Compound	Space group	System	Method	Remark	Result
LuZrPt2Au2	Cm	-	GGA-PBEsol	doubtful: it includes the strain energy of another functional's geometry	formation energy -0.93 eV per atom
TiCrC2	R-3m	neutral N interstitial, 28-atom cell	GGA-PBEsol	-	density of states within about 0.4 eV of the Fermi level 0.509 states/eV per atom; spin polarisation near the Fermi level 3.75 %; net spin moment of the cell 2.124 μB; largest spin moment on one atom 0.946 μB